| formula | case | method | remark | isotropic ⁶⁹Ga hyperfine interaction A_iso [MHz] | ⁶⁹Ga hyperfine tensor eigenvalue closest to zero [MHz] | ⁶⁹Ga hyperfine principal value (intermediate in magnitude) [MHz] | principal ⁶⁹Ga hyperfine coupling constant of largest magnitude [MHz] |
|---|---|---|---|---|---|---|---|
| amorphous form of InGaZnO4 | Ga atom (neighbours O at 1.83, 1.86, 1.86 and 1.87 Å; nearest metal Zn at 2.81 Å; 2.53 Å from the defect) at interstitial H (charge 0; as H on metal; nearest metals Zn at 2.0 Å, Ga at 2.3 Å, Ga at 2.5 Å, Zn at 2.6 Å and Zn at 2.7 Å) | r2SCAN | a learned potential made the glass; the structure isn't a minimum in HSE06; this method's Ga and In couplings were 30 to 70% too small in two measured radicals; the isotropic part lacks core polarization; this form is never the stable one in HSE06 | -29.3 | -28.2 | -29.5 | -30.3 |